Computed values

Compound	Case	Theory	Remark	N_p↑ − N_p↓ in the atom's PAW sphere [electrons]
baddeleyite-type HfO2	V_O-Mg_Hf pair, charge -1, spin 1/2, on the O site with 3 Hf at a mean 2.08 Å, about C1 symmetry, nucleus: O with 2 Hf at 1.98 to 2.07 Å and 1 Mg at 2.03 Å, 3.94 Å from the atom with the most spin	hybrid DFT (HSE06)	-	0.005
beta-Si3N4	C_Si, charge -3, spin 1/2, about C1 symmetry, nucleus: N with 3 Si at 1.66 to 1.89 Å, 2.51 Å from the atom with the most spin	hybrid DFT (HSE06)	this charge is never the stable one	0.021